Formula & Space group & Method & Density of states within about 0.2 eV of the Fermi level [states/eV per atom] \\
\hline
AlInSc₂C & No. 123 & DFT-LDA & 0.181 \\